DFT results

When SrCdZnO3 in Cc is calculated with PBEsol, the theoretical band gap is 1.17 eV.